First-principles data

* wurtzite Al0.75Sc0.25N doped with 16.7% Y on the cation sites, (0001) film at 0% biaxial strain, one quasi-random Al28Sc12Y8N48 cell: PBEsol (remark: the same calculation in r2SCAN+rVV10 missed its lab check) high-frequency relative permittivity ε∞ perpendicular to c 5.72, high-frequency dielectric constant parallel to the c axis 5.97
* free-standing ZrO2(111) (cubic P-43m parent phase, thickness of 5 cation layers), at -1.5% biaxial strain, bare, held to its symmetry: PBEsol on r2SCAN+rVV10 geometries (remark: not checked against measurements; keeps its phase only while its symmetry is held) surface energy σ (mean of both faces, relative to the equally strained crystal) 1.01 J m⁻², total energy referenced to the zero-strain bulk monoclinic phase (space group P21/c) 384.4 meV per cation, E_vac(P+ face) − E_vac(P− face) -0.07 eV
* bimolecular gas-phase exchange SiH3N(CH3)2 + SiH2Cl2 → SiH3Cl + SiH2ClN(CH3)2: transition-state theory with Eckart tunneling on PW6B95-D3(BJ)//ωB97X-D3(BJ) (remark: not checked against measurements) log₁₀ of the second-order rate constant (cm³ molecule⁻¹ s⁻¹) in the infinite-pressure limit at 100 °C -21.3, log₁₀ of the second-order rate constant (cm³ molecule⁻¹ s⁻¹) in the infinite-pressure limit at 200 °C -20.2, log₁₀ of the second-order rate constant (cm³ molecule⁻¹ s⁻¹) in the infinite-pressure limit at 300 °C -19.4, log₁₀ of the second-order rate constant (cm³ molecule⁻¹ s⁻¹) in the infinite-pressure limit at 400 °C -18.8
* Ca-substituted perovskite BaZrO3 (2 Ca on Ba sites per 8 formula units), one quasi-random cell, stress-free, space group Pmm2, pseudocubic axes a ≤ b ≤ c: PBEsol (remark: not checked against measurements; the perovskite cell's tilts and polarity may come from its cation order) mean interoctahedral B–X–B bond angle 161.2 °
* Cl on O's site in free-standing monolayer BiOCl: dielectric-dependent range-separated hybrid r2SCAN (remark: the same atoms are lower as another defect; such values missed their lab check) charge-state transition level (0/+) referenced to the VBM 3.67 eV, charge-state transition level (0/+) under the CBM 1.26 eV, (+1/0) transition level referenced to vacuum -5.13 eV, charge-state transition level (-/0) referenced to the VBM 4.28 eV, charge-state transition level (-/0) under the CBM 0.65 eV, (0/-1) transition level referenced to vacuum -4.53 eV
* gaseous Ge(OH)(OtBu), name: (tert-butoxo)(hydroxo)germanium: B2GP-PLYP-D3(BJ)//ωB97X-D3(BJ) (remark: not checked against measurements) vertical IP 9.42 eV, ionization energy (adiabatic) 8.94 eV, electron affinity (adiabatic) 0.10 eV, anion VDE 0.53 eV
* wurtzite ZnO [P63mc], Cu on Zn's site next to a vacancy of Zn, charge +1, spin 2, about C1 symmetry, nucleus: Zn with 4 O at 1.94 to 2.01 Å, 4.55 Å from the atom with the most spin: r2SCAN on HSE06 geometries (remark: the ground state is unsure; sensitive to the k-mesh; the isotropic part lacks core polarization) isotropic part of the zinc-67 hyperfine coupling -5.43 MHz, b(⁶⁷Zn) (hyperfine convention A∥ = a + 2b) -0.62 MHz
* C54 Si2Ti, point defect Si_Ti: PBEsol (remark: not checked against measurements) minimum principal component of the elastic dipole tensor (positive = expansive) -3.5 eV, second-largest principal component of the elastic dipole tensor (positive if the defect expands the lattice) -0.6 eV, highest principal component of the elastic dipole tensor, P_max (positive for expansion of the host) 5.0 eV
* dissociative ionization of gaseous WOBr into WO + Br⁺ + 2 e⁻ by electron impact: B2GP-PLYP-D3(BJ)//ωB97X-D3(BJ) (remark: not checked against measurements; a ground state's spin is unsure) thermochemical onset at 0 K 15.55 eV
* perovskite SrHfO3, (001) film at +3% biaxial strain, space group Pnma, pseudocubic axes a ≤ b, single domain at 0 K and fixed strain: LDA (remark: not checked against measurements) isotropic average of the static dielectric tensor 42.3, static dielectric constant εs normal to the film plane 25.5, static dielectric tensor component εaa 50.7, static dielectric constant along b 50.7, c-axis static κ 25.5
* the gas-phase reaction WCl5 + Si(NH2)4 → W(NHSi(NH2)3)Cl4 + HCl, second reactant: a molecular model of an amino group; surface modeled: silicon nitride: transition-state theory with Eckart tunneling on ωB97M-V//ωB97X-D3(BJ) (ωB97X-V for some structures) (remark: not checked against measurements; another of the model's groups binds in the highest saddle, which may lie too low; a far lower saddle may exist; overstated, as the saddle lies below the reactants; strong spin-orbit coupling is left out) log10 of the reaction efficiency k/k_coll at 100 °C in the high-pressure limit -3.6, log10 of the reaction efficiency k/k_coll at 200 °C in the high-pressure limit -4.2, log10 of the reaction efficiency k/k_coll at 300 °C in the high-pressure limit -4.6, log10 of the reaction efficiency k/k_coll at 400 °C in the high-pressure limit -4.9
* MoSi2 [#139], free-standing (001) slab, 0.78 nm thick,, 6 atomic layers, both faces Si-terminated and cut 1.29 Å above the next Mo layer, with 9.7 O atoms/nm² adsorbed in an ordered layer on the top face, 300 K, current along [010]: RPBE on rescaled r2SCAN geometries (remark: not checked against measurements; partly reconstructed from the ideal cut) width-normalized ballistic conductance at ΔEF = -0.2 eV 4.00 G₀/nm, width-normalized ballistic conductance at ΔEF = -0.1 eV 3.68 G₀/nm, width-normalized ballistic conductance at ΔEF = +0.1 eV 3.41 G₀/nm, width-normalized ballistic conductance at ΔEF = +0.2 eV 4.87 G₀/nm
* amorphous Al2O3 surface bearing 7.2 OH groups per nm², GeH4 adsorbed, 1.11 nm² cell: transition-state theory on rev-vdW-DF2//r2SCAN+rVV10 (remark: not checked against measurements; includes a surface proton's move; one patch of a glass that a learned potential made; the slab has a lower form) Arrhenius activation energy Ea,des for desorption of the intact molecule, T = 250 °C 0.20 eV, common logarithm of k_des in s⁻¹ for the molecularly adsorbed species leaving intact at 150 °C 12.1, common logarithm of k_des in s⁻¹ for the molecularly adsorbed species leaving intact at 250 °C 12.6, common logarithm of k_des in s⁻¹ for the molecularly adsorbed species leaving intact at 350 °C 12.8, common logarithm of k_des in s⁻¹ for the molecularly adsorbed species leaving intact at 450 °C 13.0
* aqueous-phase H2O2, singlet, protonated at O ×2; ligand, in any protonation state: peroxide: B3LYP-D4/C-PCM with 12 explicit outer waters mean number of solute–H···OH₂ hydrogen bonds to the outer waters 2, avg. no. of H-bonds accepted from outer H₂O 3
* the aqueous cleavage of the Si-O bond of Si(OSiH3)(OH)2-OSiH3 (a cluster model of SiO2) by HCl, 3 further explicit waters, etchant at 1 mol/L, its parts already together, an alternative to the lowest path found, direct path with no adduct: ωB97M-V/C-PCM//B3LYP-D4 (remark: this method missed its lab check) Gibbs free energy barrier at 25 °C (largest rise from the reactants or any preceding minimum) 88.4 kJ/mol
* pristine (010) facet of Pnma NiSi (smallest lattice constant b), surface Si atom (bonded to H, 4 Ni and Si; 0.1 Å above the adsorbate-free surface's top heavy atom) beside reacted SiH3 (split into SiH2 (on Ni and Si) and H (on Si)), coverage 0.89 per nm²: r2SCAN+rVV10 (remark: the thin slab distorts; the surface is metastable, as it has a lower form; other products may be lower) r(Si-H) 1.50 Å, smallest bond length d(Si–Ni) 2.27 Å, longest Si-Ni bond distance 2.36 Å, r(Si-Si) 2.59 Å